{"compound": "Hf-Ta-Co compound HfTaCo2", "space_group": "Fm-3m", "system": "(331) surface", "method": "DFT (r2SCAN)", "vacuum work function [eV]": 3.76}